Simulation summary

the gas-phase dissociative electron attachment e⁻ + Ga(NEt2)3 → Ga(NEt2)2 + NEt2⁻ was studied in ωB97M-V//ωB97X-D3(BJ) (remark: not checked against measurements), where its thermochemical threshold energy at 0 K equals 2.52 eV.